{"formula": "Q³ α-cristobalite SiO₂(101) surface (4.9 SiOH nm⁻²)", "case": "band of the C-O stretch of O bonded to C and Hf (mixed with the Si-O stretch of O bonded to Hf and Si; the lower in wavenumber of 2 such; one mode per cell) at the reacting site after the step O-HfCl3* + iPrOH → O-HfCl2(OiPr)* + HCl (earlier: HfCl4 binds at O-H and loses Cl as HCl), 1.6 nm² surface cell", "xc": "PBEsol", "remark": "such values missed their lab check in r2SCAN+rVV10; another conformer than in r2SCAN+rVV10; the product may have lower forms", "harmonic frequency ω [cm^-1]": 1012}
{"formula": "Ti2CN", "sg": "I41/amd", "case": "Cl trapped at a vacancy of N, Cl next to 6 Ti and 8 C and 4 N, including the vacancy's formation, Cl taken from HCl with release of H2, removed N referred to the pure element", "xc": "PBEsol on rescaled r²SCAN geometries", "remark": "not checked against measurements", "solution energy E_sol excluding zero-point energy [eV]": 4.27, "E_sol incl. r2SCAN ZPE [eV]": 4.29}